| Crystal | Space group | System | Functional | Remark | Result |
|---|---|---|---|---|---|
| tungsten | Im3̄m | sheared along [1̄1̄1] on the (112) plane with hydrostatic pressure held at 4 GPa, remaining stresses relaxed, stress and strain referenced to the hydrostatically compressed crystal | PBEsol | - | true shear stress (at 19.2% shear strain) 18.7 GPa; true shear stress (at 21% shear strain) 18.0 GPa |
| silicon nitride | - | primary N recoil, one simulation in a 182-atom β-Si₃N₄ cell at 0 K, 24.8 eV transferred to an atom outside the threefold axes with 3 bonds to Si, momentum tilted approx. 3° from [112̄0] and 60° from the direction of a bonded neighbour, N atom at forward distance 2.5 Å and lateral offset 1.4 Å | HSE06 on r2SCAN geometries | not checked against measurements | potential energy over the perfect crystal's (at the trajectory's highest frame) 20.49 eV |